Simulation summary

Cl-exchanged α-quartz SiO2(0001) (9.7 geminal silanols per nm², 9.7 OH→Cl exchanges per nm²), one impact of a neutral 25 eV Ar atom, incident along the normal, aimed at a point 0.1 Å from the highest Si atom, on a line that passes 1.31 Å from Cl 1.5 Å above the top and 0.10 Å from Si at the top, slab at 0 K by r2SCAN molecular dynamics (remark: one trajectory, not a mean) -> kinetic energy of the atoms that stay (at the run's end, after 535 fs) 4.08 eV, gain in potential energy (at the run's end, after 535 fs) 4.79 eV, energy carried off by the damping that stands for the surrounding solid (at the run's end, after 535 fs) 13.47 eV
TiN(111), with a full layer of O in the places of the next N, one impact of a neutral 25 eV Ar atom, incident along the normal, on a line that passes 0.46 Å from O 0.9 Å above the top and 1.34 Å from Ti at the top, slab at 0 K by r2SCAN molecular dynamics (remark: one trajectory, not a mean) -> kinetic energy of the atoms that stay (at the run's end, after 259 fs) 7.28 eV, gain in potential energy (at the run's end, after 259 fs) 8.37 eV, energy carried off by the damping that stands for the surrounding solid (at the run's end, after 259 fs) 6.21 eV
Br/Si(100)-(2×1) (two Br per dimer, one on each atom), one impact of a neutral 50 eV Ar atom, incident at 55° from the normal, on a line that passes 1.80 Å from Br 2.1 Å above the top and 1.84 Å from Br 2.1 Å above the top, slab at 0 K by r2SCAN molecular dynamics (remark: one trajectory, not a mean) -> kinetic energy of the atoms that stay (at the run's end, after 698 fs) 8.59 eV, gain in potential energy (at the run's end, after 698 fs) 7.69 eV, energy carried off by the damping that stands for the surrounding solid (at the run's end, after 698 fs) 19.62 eV
bare Mo(110), one impact of a neutral 75 eV Ar atom, incident along the normal, aimed at a point 0.1 Å from the middle of the widest gap between the top atoms, on a line that passes 1.56 Å from Mo at the top and 1.72 Å from Mo at the top, slab at 0 K by r2SCAN molecular dynamics (remark: one trajectory, not a mean) -> kinetic energy of the atoms that stay (at the run's end, after 703 fs) 13.27 eV, gain in potential energy (at the run's end, after 703 fs) 19.30 eV, energy carried off by the damping that stands for the surrounding solid (at the run's end, after 703 fs) 40.26 eV